Calculated properties

* PuIn3 (space group P4/mmm), +1.6% biaxial strain in the (001) plane: r2SCAN (remark: not the ground state) density of states N(E) averaged over approximately EF ± 0.4 eV 0.923 states/eV per atom, largest on-site spin moment 5.226 Bohr magnetons
* MnGe2 (space group P4/mmm), spins ferromagnetic: LDA density of states N(E) averaged over approximately EF ± 0.4 eV 0.734 states/eV per atom, spin polarisation in the vicinity of the Fermi level -14.04 %, largest on-site spin moment 0.311 Bohr magnetons
* CoFe2Ni9 (space group P4/mmm): r2SCAN density of states N(E) averaged over approximately EF ± 0.4 eV 0.785 states/eV per atom, spin polarisation in the vicinity of the Fermi level -65.18 %, largest on-site spin moment 3.125 Bohr magnetons
* InAl2B5N8 (space group P3m1), on the lattice of GaAl2B5N8: rVV10 density of states N(E) averaged over approximately EF ± 0.4 eV 0.219 states/eV per atom
* C8H8O2Te2 (space group P-1), at 3 GPa: HLE17 density of states N(E) averaged over approximately EF ± 0.4 eV 0.095 states/eV per atom
* Ga5AlN3As3 (space group P3m1): HSE06 density of states N(E) averaged over approximately EF ± 0.4 eV 0.045 states/eV per atom
* Fe4PdPtB4 (space group P4/m), spins ferromagnetic: WC density of states N(E) averaged over approximately EF ± 0.4 eV 0.723 states/eV per atom, spin polarisation in the vicinity of the Fermi level -27.28 %, largest on-site spin moment 1.825 Bohr magnetons
* Ni6SiGe (space group R-3m), +1.5% uniaxial strain along [0001]: PBEsol density of states N(E) averaged over approximately EF ± 0.4 eV 0.664 states/eV per atom, strain energy Es 2.265 meV/atom, uniaxial stress (tension positive) 4.783 GPa
* Ba6Zn2HgIn3 (space group Immm): mBEEF density of states N(E) averaged over approximately EF ± 0.4 eV 0.752 states/eV per atom
* MnFe2Zn (space group P4/mmm): TASK density of states N(E) averaged over approximately EF ± 0.4 eV 0.763 states/eV per atom, spin polarisation in the vicinity of the Fermi level -52.04 %, largest on-site spin moment 3.898 Bohr magnetons
* Hf3NbAl12 (space group Im-3m), on the lattice of Ti3NbAl12: HSE06 density of states N(E) averaged over approximately EF ± 0.4 eV 0.394 states/eV per atom
* W6Mo3Cr3C7N5 (space group P1), +0.5% biaxial strain in the (001) plane: r2SCAN density of states N(E) averaged over approximately EF ± 0.4 eV 0.329 states/eV per atom, strain energy Es 1.143 meV/atom, mean in-plane stress σ∥ (positive = tensile) 3.732 GPa